Calculated properties

Task: estimate the PBE+D3(BJ) result for the point defect Zn_Hg in cinnabar (HgS) (1 in 12).
Answer: cell length a 4.078 Å, unit-cell parameter c 9.450 Å, average distance from the dopant site to its 2 nearest neighbors 2.322 Å and lattice volume change on a per-atom basis -2.674 %

Task: estimate the PBEsol result for Sc2AlIn3N6 (space group Cm, monoclinic) (remark: doubtful).
Answer: directional harmonic mean hole mass ⟨1/mh*⟩⁻¹ 1.014 m_0

Q: What does PBE give for the point defect Va_Al⁰ (11-fold site) in Pt2Al3 (space group P-3m1, trigonal) (under -0.8% of biaxial strain in the (0001) plane, 30-atom cell, Al-rich) (remark: doubtful: it includes the strain energy of another functional's geometry)?
A: The defect formation enthalpy ΔHf is 2.47 eV.

Q: What does SevenNet-l3i5 (machine-learned potential) give for a neutral Pb vacancy in PbGe3 (space group P-4m2) (32-atom cell, Ge-rich)?
A: The defect formation enthalpy ΔHf is 1.11 eV.